Compound  Space group  Method  Remark  E_form [eV atom⁻¹]
rhombohedral Pb₃Ge₃Si₂  #160  vdW-DF  doubtful: it includes the strain energy of another functional's geometry  0.29
tetragonal NiCu₇  #139  RPA@r2SCAN  -  -0.01
hexagonal V₂PtPdGa₂  #187  HSE  not the ground state; doubtful: it includes the strain energy of another functional's geometry  -0.49
tetragonal YbMnIn₅  #123  r²SCAN  -  -0.32